Simulation summary

## Sr2CaWN4 (space group Pmn2_1, #31), Ta-for-W substitution, 1-in-4 replacement
vdW-DF-C09 results
remark: doubtful: the moment doesn't fit the electron count, so bands are partly filled on this k-mesh
total spin moment per cell: 0.661 μ_B
maximum atom-resolved spin moment: 0.205 μ_B

## YSiO (space group R-3m, #166), neutral vacant Si site, calculated in a cell of 24 atoms
LDA results
total spin moment per cell: 0.000 μ_B
maximum atom-resolved spin moment: 0.000 μ_B

## NiAs-type barium monoxide (space group P6_3/mmc, #194), Lu-for-Ba substitution, 6.25% Lu doping
GAM results
remark: doubtful
total spin moment per cell: 0.937 μ_B

## BiBr (space group P-1), Pb substituting for Bi (site 1 of 4), 1 in 16
LDA results
total spin moment per cell: 0.944 μ_B
maximum atom-resolved spin moment: 0.261 μ_B

## ordered Sn0.5Ge2Si0.5N4 (space group I-4, #82), Al-for-Ge substitution, 1-in-8 replacement
TASK results
total spin moment per cell: 1 μ_B
maximum atom-resolved spin moment: 0.115 μ_B

## RbK3Ag2Sb2 (space group Pm), neutral K vacancy (site 3 of 3), 32-atom cell
r2SCAN+D3(BJ) results
remark: doubtful
total spin moment per cell: 1 μ_B

## BaLaNO (space group R3m, #160), neutral Ba-on-La antisite defect, calculated in a cell of 28 atoms
LDA results
total spin moment per cell: 0.923 μ_B
maximum atom-resolved spin moment: 0.051 μ_B

## monoclinic double perovskite Sr2InNbO6, Ge-for-Nb substitution, 1-in-4 replacement
r2SCAN results
total spin moment per cell: 1 μ_B
maximum atom-resolved spin moment: 0.183 μ_B